Compound  Theory  Remark  Result
CaZrO3 (010) with a CoAsS (010) overlayer  r2SCAN+rVV10  -  work of separation 0.88 J/m²; shortest distance across 2.15 Å; interface dipole 0.43 eV
ScPO4 (110) with an YGe3 (010) overlayer  r2SCAN+rVV10  this method failed a lab check: work of separation  work of separation 1.04 J/m²
AgInSe2 (110)/ZnSnAs2 (110) interface  HSE06  not checked against measurements  valence offset (film less substrate) -0.59 eV; conduction offset (film less substrate) -0.36 eV
RbI (100) with a Cu2CdSnS4 (001) overlayer  r2SCAN+rVV10  -  work of separation 0.24 J/m²; shortest distance across 2.68 Å; interface dipole 0.69 eV
LaSe (100)/BaSe3 (100) interface  r2SCAN+rVV10 with HSE06 band edges  this method failed a lab check: a barrier's change between two metals on one substrate  electron barrier 1.16 eV; hole barrier 0.70 eV
BeO (11-20) with a Sb2Te2Se (0001) overlayer  r2SCAN+rVV10  -  work of separation 0.26 J/m²; shortest distance across 3.29 Å; interface dipole 0.16 eV
NiO (100) with a VN (100) overlayer  r2SCAN+rVV10  -  shortest distance across 2.06 Å
PtSb (10-10) with a ScPt (110) overlayer  r2SCAN+rVV10  -  work of separation 2.09 J/m²; shortest distance across 2.59 Å; contact potential -0.91 eV
AgScO2 (0001) with an AgAlO2 (10-10) overlayer  r2SCAN+rVV10  -  work of separation 1.12 J/m²; shortest distance across 2.08 Å; interface dipole 0.76 eV
InxGa1−xSb (x = 0.9375)/CdxMg1−xTe (x = 0.75) on a (110) InSb substrate  HSE06 + SOC  a layer has next to no gap; this method failed a lab check: barrier for electrons  electron barrier from the first layer into the second 0.737 eV
crystalline OsRu on amorphous Al2O3 with 2 O/nm² between them  r2SCAN  a learned potential made the glass  work function of the parted electrode 5.473 eV; unrelaxed work of separation 1.503 J/m²
cubic ZnS (110)/Si3Ge (112) [diamond structure (110)] interface, coincidence cell 4  r2SCAN+rVV10  this method missed its lab check  valence offset (film less substrate) -1.72 eV; conduction offset (film less substrate) 0.53 eV